{"compound": "TiNb2Mo4Al", "space_group": "R-3m", "system": "(10-10) surface, 3.9 Å film", "method": "HSE06", "near-Fermi-level density of states (DOS, window half-width ≈ 0.2 eV) [states/eV per atom]": 0.696}